DFT results

r²SCAN+rVV10 run on perovskite-type CaTiO3 in which yttrium replaces 1 of the calcium atoms and aluminum replaces 1 of the titanium atoms in 8 formula units, one quasi-random cell, stress-free, space group P1 (remark: not checked against measurements) finished: O contribution to the valence band maximum = 0.94, fractional contribution of titanium to the conduction band edge = 0.94, fractional contribution of oxygen to the conduction band edge = 0.05
r²SCAN+rVV10 run on anatase TiO2 with 1 Er for Ti and 1 interstitial H in 8 formula units, lowest arrangement found, stress-free, space group Cm (remark: not checked against measurements; 4f levels left out) finished: O contribution to the valence band maximum = 0.96, fractional contribution of titanium to the conduction band edge = 0.97
r²SCAN+rVV10 run on 12-formula-unit rutile TiO2 cell containing 3 Sc in place of Ti and 1 more in interstitial positions, lowest arrangement found, stress-free, space group P1 (remark: not checked against measurements; the rutile cell can't hold a distortion that may lower it) finished: O contribution to the valence band maximum = 0.97, fractional contribution of titanium to the conduction band edge = 0.92, fractional contribution of oxygen to the conduction band edge = 0.06
r²SCAN+rVV10 run on Ba-substituted perovskite SrTiO3 (4 Ba on Sr sites per 8 formula units), one quasi-random cell, (001) film at -3% biaxial strain, space group P42mc (remark: not checked against measurements; for one orientation of the dopants) finished: O contribution to the valence band maximum = 0.99, fractional contribution of titanium to the conduction band edge = 0.96
r²SCAN+rVV10 run on perovskite-phase SrTiO3 with 2 aluminum substituted for titanium and 1 oxygen vacancy for every 4 formula units, lowest arrangement found, stress-free, space group P4/mmm (remark: not checked against measurements) finished: O contribution to the valence band maximum = 0.99, fractional contribution of titanium to the conduction band edge = 0.87, fractional contribution of oxygen to the conduction band edge = 0.11
r²SCAN+rVV10 run on SrTiO3 with the perovskite structure, (001) film at -1% biaxial strain, space group I4cm (remark: not checked against measurements) finished: O contribution to the valence band maximum = 0.98, fractional contribution of titanium to the conduction band edge = 0.95
r²SCAN+rVV10 run on BaZrO3 with the perovskite structure, (110) film at +2% biaxial strain, space group Ibam (remark: not checked against measurements) finished: O contribution to the valence band maximum = 0.99, fractional contribution of zirconium to the conduction band edge = 0.88, fractional contribution of barium to the conduction band edge = 0.08
r²SCAN+rVV10 run on perovskite SrTiO3 with 1 Zr for Ti in 4 formula units, (001) film at -3% biaxial strain, space group P4 (remark: not checked against measurements; for one orientation of the dopants) finished: O contribution to the valence band maximum = 0.97, fractional contribution of titanium to the conduction band edge = 0.96
r²SCAN+rVV10 run on TiO2 (anatase, 16 f.u.) with N on 1 of the O sites and 1 H in interstitial positions, lowest arrangement found, stress-free, space group Pm (remark: not checked against measurements) finished: O contribution to the valence band maximum = 0.48, N contribution to the valence band maximum = 0.39, Ti contribution to the valence band maximum = 0.12, fractional contribution of titanium to the conduction band edge = 0.97
r²SCAN+rVV10 run on rutile TiO2 codoped with 2 Ga_Ti and 1 W_Ti per 8 f.u., lowest arrangement found, stress-free, space group C2 (remark: not checked against measurements) finished: O contribution to the valence band maximum = 0.98, fractional contribution of titanium to the conduction band edge = 0.51, fractional contribution of tungsten to the conduction band edge = 0.31, fractional contribution of oxygen to the conduction band edge = 0.14
r²SCAN+rVV10 run on Mg-substituted rutile TiO2 (8-f.u. supercell, 1 Mg_Ti, 1 oxygen vacancy), lowest arrangement found, (101) film clamped to the lattice of RuO2, space group P1 (remark: not checked against measurements; for one orientation of the dopants) finished: O contribution to the valence band maximum = 0.98, fractional contribution of titanium to the conduction band edge = 0.93, fractional contribution of oxygen to the conduction band edge = 0.06
r²SCAN+rVV10 run on perovskite-phase SrTiO3 with 2 yttrium substituted for titanium and 1 oxygen vacancy for every 8 formula units, lowest arrangement found, stress-free, space group P1 (remark: not checked against measurements) finished: O contribution to the valence band maximum = 0.96, fractional contribution of titanium to the conduction band edge = 0.83, fractional contribution of oxygen to the conduction band edge = 0.09, fractional contribution of yttrium to the conduction band edge = 0.05
r²SCAN+rVV10 run on SrHfO3 with the perovskite structure, (001) film at 0% biaxial strain, space group Pnma (remark: not checked against measurements) finished: O contribution to the valence band maximum = 0.93, fractional contribution of hafnium to the conduction band edge = 0.83, fractional contribution of strontium to the conduction band edge = 0.11, fractional contribution of oxygen to the conduction band edge = 0.06
r²SCAN+rVV10 run on anatase TiO2 co-doped with 2 Y and 1 Mo on Ti sites per 8 formula units, lowest arrangement found, stress-free, space group P1 (remark: not checked against measurements; the anatase cell is partly reconstructed) finished: O contribution to the valence band maximum = 0.95, fractional contribution of molybdenum to the conduction band edge = 0.63, fractional contribution of oxygen to the conduction band edge = 0.17, fractional contribution of titanium to the conduction band edge = 0.10, fractional contribution of yttrium to the conduction band edge = 0.10
r²SCAN+rVV10 run on Ba-substituted perovskite SrTiO3 (1 Ba on Sr sites per 4 formula units), (110) film at -2% biaxial strain, space group Pmm2 (remark: not checked against measurements; for one orientation of the dopants; its symmetry isn't settled) finished: O contribution to the valence band maximum = 0.99, fractional contribution of titanium to the conduction band edge = 0.93
r²SCAN+rVV10 run on perovskite SrTiO3 with 2 Nd substituting for Sr and 1 Sr vacancy per 4 formula units, lowest arrangement found, stress-free, space group Cm (remark: not checked against measurements; 4f levels left out) finished: O contribution to the valence band maximum = 0.97, fractional contribution of titanium to the conduction band edge = 0.92, fractional contribution of oxygen to the conduction band edge = 0.06
r²SCAN+rVV10 run on rutile TiO2 with 1 In for Ti and 1 P for Ti in 8 formula units, lowest arrangement found, stress-free, space group Cm (remark: not checked against measurements) finished: O contribution to the valence band maximum = 0.97, fractional contribution of titanium to the conduction band edge = 0.92, fractional contribution of oxygen to the conduction band edge = 0.07
r²SCAN+rVV10 run on LaScO3 with the perovskite structure, stress-free, space group Pnma (remark: not checked against measurements) finished: O contribution to the valence band maximum = 0.95, fractional contribution of scandium to the conduction band edge = 0.58, fractional contribution of lanthanum to the conduction band edge = 0.38
r²SCAN+rVV10 run on perovskite SrZrO3, (110) film at 0% biaxial strain, space group P-1 (remark: not checked against measurements) finished: O contribution to the valence band maximum = 0.95, fractional contribution of zirconium to the conduction band edge = 0.85, fractional contribution of strontium to the conduction band edge = 0.09, fractional contribution of oxygen to the conduction band edge = 0.07
r²SCAN+rVV10 run on rutile TiO2 with 1 Ba for Ti and 2 interstitial H in 16 formula units, lowest arrangement found, stress-free, space group P1 (remark: not checked against measurements; the rutile cell is partly reconstructed; the rutile cell can't hold a distortion that may lower it) finished: O contribution to the valence band maximum = 0.94, fractional contribution of titanium to the conduction band edge = 0.94, fractional contribution of oxygen to the conduction band edge = 0.06